DFT results

compound; symmetry; case; theory; remark; result
Al3Rh; #194; -; MS0; doubtful: it includes the strain energy of another functional's geometry; ΔEf -0.7 eV atom⁻¹
Ag2Au5; #2; -; r²SCAN; -; "cell length a 5.030 angstrom; lattice parameter b 6.931 angstrom; unit-cell parameter c 7.544 angstrom"
Sr4O3F2; #12; -; HSE; -; theoretical smallest valence-to-conduction band gap at the same k-point 4.716 eV
Ti2CSb; #166; (11-20) face, d_slab = 8.0 Å; HSE; doubtful: it includes the strain energy of another functional's geometry; surface formation energy 1.7 J/m²
2H-TaS2; P63/mmc; P substituting for S, 1 in 16; optB88-vdW; doubtful: the cells may differ in a second way, such as a distortion that only some of them made, so their differences needn't come from the stated change; density of electronic states g(E) within roughly 0.4 eV on either side of the Fermi level 0.612 states/eV per atom
WTa2N3; #187; (11-20) face, d_slab = 8.7 Å; GGA-PBEsol; -; workfunction 4.6 eV
Ni4TiZrSi12; #12; -; SevenNet-l3i5 (machine-learned potential); doubtful: it relaxed to a cell whose proportions differ from the given one's by over 8%; "transverse acoustic velocity vT in polycrystalline form 2.834 km/s; θD from the mean sound velocity 390.7 K"
SrPdSi3; I4mm; -; AM05; -; density of electronic states g(E) within roughly 0.4 eV on either side of the Fermi level 0.332 states/eV per atom